r2SCAN meta-GGA run on Sc4CoCu2 [Cmmm] finished: shortest Sc–Cu distance = 2.66 angstrom, shortest Sc–Co distance = 2.74 angstrom
r2SCAN meta-GGA run on Co3Rh2Ga8 [Cmmm] finished: shortest Co–Ga distance = 2.40 angstrom, shortest Rh–Ga distance = 2.46 angstrom
r2SCAN+rVV10 run on C8H8N8O7 [P-1] finished: shortest H–N distance = 1.02 angstrom, shortest C–H distance = 1.08 angstrom, shortest O–N distance = 1.23 angstrom, shortest C–O distance = 1.24 angstrom, shortest N–N bond length = 1.27 angstrom, shortest C–N distance = 1.32 angstrom
r2SCAN meta-GGA run on SrLa2YRu [P4/mmm] finished: shortest La–Ru distance = 2.81 angstrom, shortest Y–Ru distance = 2.84 angstrom, shortest Sr–Y distance = 3.97 angstrom
r2SCAN meta-GGA run on CrPd6Zn [P4/mmm] finished: shortest Cr–Pd distance = 2.74 angstrom, shortest Pd–Pd bond length = 2.74 angstrom, shortest Pd–Zn distance = 2.74 angstrom
r2SCAN+rVV10 run on EuHI [P4/nmm] finished: shortest Eu–H distance = 2.45 angstrom, shortest Eu–I distance = 3.33 angstrom
r2SCAN meta-GGA run on Y2ZrIr4Ge3 [P-4m2] finished: shortest Ir–Ge distance = 2.43 angstrom, shortest Zr–Ir distance = 2.64 angstrom, shortest Y–Ge distance = 3.12 angstrom
r2SCAN meta-GGA run on ordered Ba0.5Ca0.5Rh2 [F-43m] finished: shortest Rh–Rh bond length = 2.71 angstrom, shortest Ba–Rh distance = 3.19 angstrom, shortest Ca–Rh distance = 3.19 angstrom